Computed values

Calculations on As1 Ga3 In3 P5 (space group Pm) with r2SCANh yield a theoretical Eg of 1.83 eV. Calculations on As2 Au1 Ba2 Cu1 (space group P-6m2) with HSE06 yield a theoretical Eg of 0.00 eV. With PBEsol, we obtain for the B1 Ca2 F1 N2(001) surface (space group Pnma) (t_film = 9.9 Å) a theoretical Eg of 2.58 eV. With HSE06, we obtain for the Ir1 K1 S2(11-20) surface (space group P-3m1) (t_film = 3.7 Å) a theoretical Eg of 0.94 eV. Calculations on the Cu1 Ge2 O7 Sr2(100) surface (space group P-42_1m) (t_film = 8.3 Å) with PBEsol yield a theoretical Eg of 0.35 eV. With HSE12s, we obtain for the Ni3 Rh2(001) surface (space group Immm) (t_film = 19.2 Å) a theoretical Eg of 0.00 eV. With r2SCAN, we obtain for Ba3 La1 Sr4 Zn2 (space group Amm2) a theoretical Eg of 0.00 eV. Calculations on Mo1 Re1 S3 Se1 (space group Cm) with r2SCAN+D3(BJ) yield a theoretical Eg of 0.00 eV. Calculations on the Ag1 Mg4 Pt2(0001) surface (space group R-3m) (t_film = 14.2 Å) with TM yield a theoretical Eg of 0.00 eV. With PBEsol, we obtain for a (110) film of V2Ga (about 11 Å thick, with Sn for the outermost Ga) a theoretical Eg of 0.00 eV. With HSE06@PBE, we obtain for B12 P1 Sb1 (space group R3m) a theoretical Eg of 3.41 eV. With HSE06, we obtain for a slab model of the (110) surface of Au5 La1 Y4 (thickness: approx. 10 Å) a theoretical Eg of 0.00 eV. With HISS, we obtain for Ge2 Mn2 Yb1 (space group I4/mmm) a theoretical Eg of 0.00 eV. With HISS, we obtain for the ordered Hf1.5Zr0.5BiAs(11-20) surface (space group P3m1) (t_film = 9.8 Å) a theoretical Eg of 0.00 eV. Calculations on HfTe3 (space group P-1) with HSE06+D3(BJ) yield a theoretical Eg of 0.00 eV. Calculations on the C1 Hf2 N2 Nb2(010) surface (space group Imm2) (t_film = 6.7 Å) with r2SCAN yield a theoretical Eg of 0.00 eV.